When wurtzite ZnSe (P6₃mc) is calculated with r2SCAN meta-GGA, the specific heat capacity at 300 K is 0.330 J g⁻¹ K⁻¹.